Simulation summary

* ordered Hf0.75Ti0.25S2 (space group P2/m, monoclinic): GLLB-SC computed energy gap 1.06 eV
* ordered Hf0.75Zr0.25S1.5Se0.5 (space group Cm, monoclinic), +2.4% biaxial strain parallel to (100): PBE0@PBE computed energy gap 2.24 eV